Calculated properties

Compound  Symmetry  System  Theory  Remark  Result
ZrTe  P-6m2  +1.5% uniaxial strain along [1-100]  DFT (PBEsol)  -  average Fermi velocity 2.830 10⁵ m/s; E(ε) − E(0) 1.470 meV/atom; uniaxial stress σ (positive in tension) 1.388 GPa
HfNb2In  P4/mmm, no. 123  -  DFT (PBEsol)  doubtful  average Fermi velocity 2.802 10⁵ m/s
CuAg3  Pm-3m, no. 221  -  SCAN  -  average Fermi velocity 10.36 10⁵ m/s
ScP  Pm-3m  -  mBEEF  doubtful  average Fermi velocity 3.463 10⁵ m/s
Cu3Li  Pm-3m, no. 221  -  r²SCAN-L  doubtful  average Fermi velocity 7.772 10⁵ m/s
PuSi3  Pm-3m  -  DFT-LDA  not the ground state  average Fermi velocity 1.946 10⁵ m/s; spin polarization near the Fermi level 52.50 %; G_VRH 94.99 GPa; Young's modulus (Voigt–Reuss–Hill average) 224.1 GPa; elastic stiffness c11 234.8 GPa; elastic stiffness c12 57.36 GPa
L10 FeAu  -  -  r2SCAN meta-GGA  doubtful  average Fermi velocity 5.031 10⁵ m/s
Sr2PtHg  R3m, no. 160  -  DFT (PBEsol)  doubtful  average Fermi velocity 4.880 10⁵ m/s
BaPbAsCl  Pmm2  -  r²SCAN+rVV10  doubtful  average Fermi velocity 3.328 10⁵ m/s
Mn2CoPt  P4/mmm, no. 123  -  OFR2  doubtful  average Fermi velocity 3.810 10⁵ m/s
Ni2CuAl  P2/m, no. 10  -  DFT (PBEsol)  doubtful  average Fermi velocity 3.183 10⁵ m/s
Au2InSn  P4/mmm, no. 123  -  WC  doubtful  average Fermi velocity 9.214 10⁵ m/s